DFT results

| crystal | case | functional | remark | result |
|---|---|---|---|---|
| orthorhombic Pca2_1 ZrO₂ with La and Ce on 6.25% and 3.12% of the cation sites and compensating V_O on 1.56% of the O sites | stress-free, one quasi-random Zr29La2CeO63 cell | DFT (LDA) | not checked against measurements | Hill bulk modulus 213 GPa; Hill shear modulus 94 GPa |
| diamond (carbon) | Se_C, charge +2, no free-carrier scattering, 1e20 defects/cm³ | r²SCAN + T-matrix and Boltzmann transport | this method missed its lab check on dopants that give free carriers | lattice thermal conductivity at 200 K 897 W/(m K); lattice thermal conductivity at 400 K 514 W/(m K); lattice thermal conductivity at 600 K 447 W/(m K) |
| the first transition state in the aqueous cleavage of the Ti-O bond of TiF3-OTi(OH)3 (a cluster model of TiO2) by HF with H3O⁺ | 3 further explicit waters, etchant at 1 mol/L, its parts already together, a path on which the metal first binds the new group; at this point: Ti-F forms and H transfer | B3LYP-D4/C-PCM | - | Ti-O distance (bond to the leaving group) 1.804 Å; magnitude of the imaginary frequency 81 cm-1; Ti-F distance (forming bond) 2.794 Å; angle between the forming bond and the bond to the leaving group 74 degrees |
| (2×1) Si(001) with H termination everywhere else | band of the rock of CH3 bonded to Ge (2 modes per cell) at the reacting site after the step SiH3CH3(g) → SiH3* + CH3* (at neighbouring atoms of two dimers in one row (bare Ge and bare Ge)), 2.4 nm² cell | rev-vdW-DF2 | the product may have lower forms | harmonic wavenumber (intensity-weighted mean) 771 cm-1 |
| freestanding ZrO₂ membrane with (001) faces and 4 cation layers, derived from the monoclinic P21/c polymorph | bare | one-shot HSE06 on r²SCAN+rVV10 orbitals and geometries | not checked against measurements | surface energy (mean of both faces) 1.45 J/m2; energy relative to the bulk monoclinic (P21/c) phase 607.2 meV per cation |
| anatase TiO₂ supercell of 8 formula units with 1 Be and 2 Ta substituting for Ti | lowest arrangement found, stress-free, space group P1, the ideal anatase cell's axes a ≤ b | r²SCAN+rVV10 | not checked against measurements | lattice constant a 3.780 Å; lattice constant b 3.811 Å; lattice constant c 9.641 Å; volume per formula unit 34.72 Å³; largest deviation of a cell angle from 90° 0.9 degrees |
| gaseous Fe(dmbd)(CO)2 | name: dicarbonyl(2,3-dimethylbutadiene)iron | binary-encounter-Bethe (BEB) theory on Hartree-Fock orbitals with an ωB97M-V threshold | not checked against measurements; Hartree-Fock's electronic state may differ from DFT's; a ground state's spin is unsure | electron-impact ionization rate coefficient (Maxwellian electrons, kT = 2 eV) 8.1e-16 m³/s; electron-impact ionization rate coefficient (Maxwellian electrons, kT = 3 eV) 4.7e-15 m³/s; electron-impact ionization rate coefficient (Maxwellian electrons, kT = 5 eV) 2.6e-14 m³/s; electron-impact ionization rate coefficient (Maxwellian electrons, kT = 10 eV) 1.3e-13 m³/s |
| trisilicon tetranitride (Si₃N₄) | Si recoil, β-Si3N4 structure, bonded to 4 N, 182-atom cell at 0 K, kicked along [0.18 -0.36 0.18 -1], 49° from pointing at a bonded neighbour, on a line that passes 0.8 Å from the Si atom 4.1 Å ahead, one trajectory after a recoil of 67.5 eV | PBEsol on r²SCAN geometries | not checked against measurements | energy stored in the relaxed damage 9.00 eV |
| InGaZnO₄ in the amorphous state | O atom (bonded to 3 In and 1 Ga at 1.89 to 2.52 Å), defect-free, quenched sample 1 | LAK on r²SCAN geometries | such values missed their lab check; a learned potential made the glass | quadrupole coupling C_Q of ¹⁷O 3.20 MHz |
| a-In-Ga-Zn-O (In:Ga:Zn = 1:3:2) containing an F_i defect | at a site where it rests at charge -1 as a fluoride ion, with F bonded to Ga at 1.91 Å, Zn at 2.16 Å, Fermi level at the conduction band minimum, against ½F2 | HSE06 (relaxed in HSE06) | a learned potential made the glass; not checked against measurements; one site in one model | formation energy (charge -1) -3.60 eV |
| post-reaction complex for the gas-phase ligand metathesis TaI₅ + AlH₃ → TaHI₄ + AlH₂I | singlet | PW6B95-D3(BJ)//ωB97X-D3(BJ) | not checked against measurements | enthalpy at 298 K relative to the separated reactants -177.9 kJ/mol |
| 4H-carborundum | Agᵢ, net spin 0 μB at charge +1 and 1 μB at charge 0 | hybrid DFT (HSE06) | one charge is never the lowest (negative U); such values missed their lab check | relaxation energy (charge +1, from the geometry of charge 0) 0.90 eV |
| gaseous SiCl(OH) | name: chloro(hydroxo)silicon | binary-encounter-Bethe (BEB) theory on Hartree-Fock orbitals with an ωB97M-V threshold | not checked against measurements | total electron-impact ionization cross section at 100 eV 7.49 Å²; total electron-impact ionization cross section at 200 eV 5.89 Å²; total electron-impact ionization cross section at 500 eV 3.43 Å²; total electron-impact ionization cross section at 1000 eV 2.07 Å² |
| gaseous GaMe2(NEtMe) | name: (ethylmethylamido)dimethylgallium | B2GP-PLYP-D3(BJ)//ωB97X-D3(BJ) | - | vertical ionization energy 7.83 eV |
| Co_2/(2×2)-O/Ru(0001) (θ_O = 0.25 ML, O at hcp sites) | lowest form found, unreacted with the surface | r²SCAN+rVV10 | this method missed its lab check; rests on an intact structure that is metastable against reacting with the surface; the slab's magnetism may be an artefact; the reference is hcp Co, though this method puts fcc lower | energy per atom relative to the bulk metal 1.15 eV |
| unimolecular decomposition SiH₂Cl₂⁻ → H⁻ + SiHCl₂ in vacuum | - | ωB97M-V//ωB97X-D3(BJ) | not checked against measurements | dissociation energy at 0 K 3.39 eV |